Computed values

* CuIn2AsS2 (space group I-4m2), neutral Cu vacancy: r2SCAN meta-GGA total magnetic moment change ΔM upon vacancy formation 0.00 Bohr magnetons
* rhombohedral intermetallic Zr2MnIr3 (space group R-3m, No. 166), neutral Ir vacancy (V(Ir)): r2SCAN meta-GGA total magnetic moment change ΔM upon vacancy formation 0.00 Bohr magnetons
* monoclinic SnZnCu2Te2Se2 (space group C2, No. 5), neutral Te vacancy (V(Te)): r2SCAN+rVV10 total magnetic moment change ΔM upon vacancy formation 0.00 Bohr magnetons
* hexagonal intermetallic BaPtAu (space group P-6m2, No. 187), neutral Au vacancy (V(Au)): r2SCAN meta-GGA total magnetic moment change ΔM upon vacancy formation 0.00 Bohr magnetons
* triclinic GaSe2 (gallium selenide) (space group P-1, No. 2), neutral Se vacancy (V(Se)): r2SCAN+D4 total magnetic moment change ΔM upon vacancy formation 0.00 Bohr magnetons
* hexagonal YAgSi (yttrium silver silicide) (space group P-62m, No. 189), neutral Y vacancy (V(Y)): r2SCAN meta-GGA total magnetic moment change ΔM upon vacancy formation 0.00 Bohr magnetons
* trigonal MnPbTeO6 (space group P312, No. 149), neutral Mn vacancy (V(Mn)): r2SCAN+U total magnetic moment change ΔM upon vacancy formation 1.07 Bohr magnetons
* rhombohedral Sr4HfO6 (strontium hafnium oxide) (space group R-3c, No. 167), neutral O vacancy (V(O)): r2SCAN meta-GGA total magnetic moment change ΔM upon vacancy formation 0.00 Bohr magnetons
* monoclinic InWO4 (indium tungsten oxide) (space group P2/c, No. 13), neutral O vacancy (V(O)): r2SCAN meta-GGA total magnetic moment change ΔM upon vacancy formation 0.00 Bohr magnetons
* orthorhombic La3GaSe2 (lanthanum gallium selenide) (space group Fddd, No. 70), neutral Ga vacancy (V(Ga)): r2SCAN+rVV10 total magnetic moment change ΔM upon vacancy formation 0.00 Bohr magnetons
* trigonal GaBO3 (space group P3_121, No. 152), neutral O vacancy (V(O)): HSE06 hybrid DFT total magnetic moment change ΔM upon vacancy formation 0.00 Bohr magnetons
* monoclinic Ba3Ge2N2 (space group P2_1/m, No. 11), neutral N vacancy (V(N)): r2SCAN meta-GGA total magnetic moment change ΔM upon vacancy formation 0.00 Bohr magnetons
* monoclinic TaMoC (tantalum molybdenum carbide) (space group C2/m, No. 12), neutral C vacancy (V(C)): r2SCAN meta-GGA total magnetic moment change ΔM upon vacancy formation 0.00 Bohr magnetons
* Ag2GaBSe4 (space group I-4), neutral Ag vacancy: r2SCAN meta-GGA total magnetic moment change ΔM upon vacancy formation 0.00 Bohr magnetons
* YAg2In (space group Fm-3m), neutral Y vacancy: r2SCAN meta-GGA total magnetic moment change ΔM upon vacancy formation 0.00 Bohr magnetons
* Hf7N8 (space group P-1), neutral N vacancy: r2SCAN meta-GGA total magnetic moment change ΔM upon vacancy formation 0.00 Bohr magnetons